Task: estimate the r²SCAN+rVV10 result for MgSnTe₂ in P3m1, #156 (remark: without LO-TO splitting).
Answer: highest Γ-point phonon frequency 247 cm⁻¹

Task: estimate the r2SCAN result for BaMg₂F₆ in P4/mmm, #123.
Answer: upper limit of the phonon spectrum 702 cm⁻¹, zone-center wavenumber ν_LO of the highest longitudinal mode 700 cm⁻¹, mean phonon frequency 269 cm⁻¹, θ_D (from mean phonon frequency) 517 K, width of the largest phonon bandgap 108 cm⁻¹ and ZPE 50.1 meV/atom

Q: What does HSE06+SOC give for ThOS in P4/nmm, #129?
A: The Seebeck coefficient at zero doping and T = 900 K is -316 uV/K.

Q: What does HSE06+SOC give for negative charge carriers (e⁻) in TlCuPS₃ in P2₁/c, #14?
A: The thermoelectric power (TEP) at 600 K with doping of 1e+18 per cubic centimetre is -526 uV/K, the thermoelectric power (TEP) at 600 K with doping of 1e+19 per cubic centimetre is -332 uV/K, the thermoelectric power (TEP) at 600 K with doping of 1e+20 per cubic centimetre is -166 uV/K and the thermoelectric power (TEP) at 600 K with doping of 1e+21 per cubic centimetre is -70 uV/K.